Simulation summary

TaO2I (Cmcm)
functional: r²SCAN+D4
calculated Eg: 0.94 eV

NbBaTe3 (P63/mmc, no. 194)
functional: vdW-DF3-opt2
atomic volume: 31.6 A^3/atom